Calculated properties

In4As3Sb (Cm) by DFT (PBEsol) => enthalpy of formation -0.14 eV per atom
tetragonal SnSi4C5 (I-4m2) by vdW-DF-C09 => enthalpy of formation 0.04 eV per atom
monoclinic B4P2AsSb (Cm) by DFT (PBEsol) => enthalpy of formation -0.04 eV per atom
orthorhombic SiSn (Pmma) by DFT (r2SCAN) (remark: doubtful: it includes the strain energy of another functional's geometry) => enthalpy of formation 0.53 eV per atom
tetragonal Ba3SnTi2O9 (P4/mmm) by DFT (PBEsol) => enthalpy of formation -2.88 eV per atom
cubic Sr2FeSeO6 (Fm-3m) by DFT (PBE) (remark: doubtful: it includes the strain energy of another functional's geometry) => enthalpy of formation -1.73 eV per atom
monoclinic Ru2PtNiGe4 (Pm) by MACE-MPA-0+D3(BJ) (machine-learned potential) => enthalpy of formation -0.40 eV per atom
cubic InAlO3 (Pm-3m) by DFT (PBE) => enthalpy of formation -1.80 eV per atom